Calculated properties

Crystal & Space group & Case & Theory & Remark & Result \\
\hline
CHCO adsorbed on Ir(211) & - & - & r²SCAN+rVV10//rev-vdW-DF2 & the same calculation in rev-vdW-DF2 missed its lab check & formation energy relative to CH$_{4}$(g), H$_{2}$O(g) and H$_{2}$(g) 1.96 eV \\
Zr + Zr system (two neutral atoms in free space) & - & lowest electronic state identified & scalar-relativistic r²SCAN & the basis may hold a barely bound electron too tightly & HOMO energy at 0.35 Å -0.53 eV \\
Si$_{32}$P$_{4}$O$_{74}$ supercell representing PSG with Si/P = 8 & - & one He atom, solute at rest in its lowest-energy site in one amorphous cell, centred 3.26 Å from the nearest atom of the solute-free host, minimum solute–host separation r(He–O) = 3.26 Å & r²SCAN+rVV10 & the glass is a bond-switching model & atoms-in-molecules (AIM) charge on helium -0.01 e; maximum atomic displacement of the glass 0.02 Å; distortion energy of the glass matrix 0.00 eV \\
Si$_{3}$N$_{4}$/Si(001) stack & - & N atom (bonded to 1 H at 1.02 Å and 3 Si at 1.79 to 1.88 Å; bonded to the added H; 2.0 Å into the amorphous Si3N4 from the interface) at interstitial H (charge +1; 1.5 Å into the amorphous Si3N4 from the interface) in a stack & HSE06 ΔSCF & atoms' shifts narrowly missed their lab check; one small model of the interface & ΔBE (N 1s, same atom, with defect minus without) 2.86 eV \\
vacancy-compensated Sc-doped Hf$_{0.5}$Zr$_{0.5}$O$_{2}$ (monoclinic, P21/c) with 6.25% Sc on cation sites and 1.56% vacancies on O sites & - & coherent with the (001) plane of the polar phase at -1% biaxial strain, in its own most stable orientation, one SQS supercell (Hf$_{15}$Zr$_{15}$Sc$_{2}$O$_{63}$) & DFT (PBEsol) & not checked against measurements & orientationally averaged static dielectric constant, clamped cell 18.6; clamped static out-of-plane κ for the long axis along the film normal and the 2-fold axis in the film plane 16.0; ⟨ε$_{∞}$⟩ 5.11; minimum principal value of the static relative permittivity tensor at fixed strain 15.7; intermediate principal static dielectric constant (strain-clamped) 19.7; maximum principal value of the clamped static dielectric tensor (constant strain) 20.4 \\
Ga$_{2}$O$_{3}$ with an amorphous structure & - & Ga atom (neighbours O at 1.89, 1.90, 1.98, 2.02, 2.08 and 2.11 Å; nearest metal Ga at 2.94 Å; 4.27 Å from the defect) at an O vacancy (charge +1; the missing O was bonded to 4 Ga; nearest metals Ga at 1.7 Å, Ga at 2.1 Å, Ga at 2.2 Å, Ga at 2.3 Å and Ga at 3.3 Å) & DFT (r2SCAN) & not checked against measurements; a learned potential made the glass; this method's Ga and In couplings were 30 to 70% too small in two measured radicals; the isotropic part lacks core polarization; this form is never the stable one in HSE06 & isotropic average Tr(A)/3 of the ⁶⁹Ga hyperfine tensor 64.8 MHz; smallest-magnitude principal value of the ⁶⁹Ga hyperfine tensor 61.7 MHz; intermediate-magnitude ⁶⁹Ga A-tensor principal component 62.1 MHz; ⁶⁹Ga HFC tensor principal value of greatest magnitude 70.6 MHz \\
step in which adsorbed CH$_{3}$CH(CH$_{3}$)NC(CH$_{3}$)NC(CH$_{3}$)CH$_{3}$ and adsorbed O react to give adsorbed CH$_{3}$CH(CH$_{3}$)NC(CH$_{3}$)NC(CH$_{2}$)CH$_{3}$ and adsorbed OH on Cu(111) & - & - & harmonic transition-state theory on RPBE//rev-vdW-DF2 & - & lg(k$_{f}$/s⁻¹) at 200 °C, site-normalised, unit coverages 13.0; lg(k$_{f}$/s⁻¹) at 300 °C, site-normalised, unit coverages 13.1; lg(k$_{f}$/s⁻¹) at 400 °C, site-normalised, unit coverages 13.1; base-10 logarithm of the per-site reverse rate constant in s⁻¹ at 300 °C and unit coverages 6.5 \\
ZnF$_{2}$(110) plus one ZnF$_{2}$ unit & - & reaction Zn* + 2 F* + Hhfac(g) → ZnF(hfac)(g) + HF(g) at the added Zn atom (originally bonded to 5 F), 1.65 nm² surface cell & ωB97M-V//r²SCAN+rVV10 & r2SCAN+rVV10 missed its lab check on which materials etch & ΔE$_{overall}$ per atom removed 1.87 eV \\
NH$_{2}$/NH-terminated amorphous Si$_{3}$N$_{4}$ (4.3 NH$_{2}$/nm², 4.3 NH/nm²) & - & bis(ethylcyclopentadienyl)ruthenium adsorbed on a full inhibitor layer of dichlorodimethylsilane (bound by SiMe2Cl2 + H* → SiC2H6Cl* + HCl; 2.6 per nm²), surface cell area 1.16 nm², p = 10 Pa & transition-state theory on ωB97M-V//r²SCAN+rVV10 & not checked against measurements; one patch of a glass that a learned potential made; the slab has a lower form; with estimated vibrations & common logarithm of the fraction of sites occupied by the intact molecule at equilibrium at 250 °C, disregarding reactions -6.0 \\
an isolated pair of neutral Ar and In atoms & - & lowest electronic state found, relative to the separate atoms & scalar-relativistic Hartree-Fock & not checked against measurements & interatomic potential at 1.2 Å 69.35 eV; interatomic potential at 1.3 Å 48.71 eV; interatomic potential at 1.4 Å 34.24 eV; interatomic potential at 1.5 Å 24.07 eV; interatomic potential at 1.6 Å 16.96 eV; interatomic potential at 1.8 Å 8.583 eV \\
amorphous In-Ga-Zn oxide (In:Ga:Zn = 1:2:1) & - & nearest metal to an H on metal at an O vacancy holding one H (charge -1; with two electrons trapped on metals) & LAK ΔSCF on r²SCAN geometries & not checked against measurements; a learned potential made the glass; without the cell's charged background, about 0.2 eV higher per unit of positive charge; some sites may ionize in a larger cell; some sites aren't minima in HSE06; some sites include a lasting rearrangement of the glass; most sites are probably less stable than at charge +1 & site-averaged Ga 2p CLS (8 Ga sites, site BE minus mean Ga BE in the defect-free film) -0.31 eV; Ga 2p BE shift vs. the defect-free film's Ga mean (lowest of 8 Ga sites) -0.62 eV; Ga 2p chemical shift with respect to the average Ga 2p binding energy in the defect-free film, highest of 8 sites where that atom is gallium -0.10 eV \\
cubic Al$_{3}$Sc & Pm-3m & unsupported 0.71-nm-thick nanosheet with (111) faces, made, slab of 3 atomic layers, ordered F adlayer (3.5 atoms/nm²) on the top surface & DFT (r2SCAN) & this method missed its lab check on elements' work functions & (Φ$_{top}$ + Φ$_{bottom}$)/2 4.29 eV \\
[Cu(H$_{2}$O)$_{6}$]²⁺ + C$_{3}$H$_{3}$N$_{2}$⁻ = [Cu(C$_{3}$H$_{4}$N$_{2}$)(OH)(H$_{2}$O)$_{3}$]⁺ + 2 H$_{2}$O (aqueous) & - & ligand, in any protonation state: imidazole & PBE0-D3(BJ)/SMD//B3LYP-D4 with 12 explicit outer waters & the same calculation in ωB97M-V/SMD missed its lab check; the method's mean absolute error on like measurements is 2.2 log units & log₁₀ K$_{bind}$ (25 °C) 16.1 \\
isolated Fe atom on a suspended pristine 1H-MoTe$_{2}$ monolayer & - & at the global energy minimum & r²SCAN+rVV10 & - & distance from the sheet's mid-plane 0.00 Å; Bader partial charge of iron 0.18 e; Hirshfeld spin population of Fe, N↑ − N↓ 2.00 μ_B; total spin magnetic moment 2 μ_B; nearest-neighbor Fe–Mo distance 2.38 Å; nearest-neighbor Fe–Te distance 2.69 Å \\
surface of dried amorphous SiO$_{2}$, with exposed Si atoms under strain and 1.4 free OH per square nanometre & - & C atom (in C2H5S; bonded to 2 H, C and S) of reacted EtSH (split into C2H5S (on Si) and H (on O)), surface coverage 0.69 nm⁻² & r²SCAN ΔSCF on r²SCAN+rVV10 geometries & its lab check passed, but had no case like this; one small patch, and a learned potential made the glass; the surface is metastable, as it has a lower form; other products may be lower & BE(C 1s) relative to E$_{vac}$ of the surface prior to adsorption (single-line experimental calibration) 290.85 eV \\
five-coordinate site of α-AlF$_{3}$(01-12) & - & reaction Al* + 3 F* + CO(g) → Al vacancy + AlF3(CO)(g) at a top Al atom (originally bonded to 5 F), 1.92 nm² surface cell & rev-vdW-DF2//r²SCAN+rVV10 & not checked against measurements & ΔE$_{overall}$ per atom removed 4.12 eV \\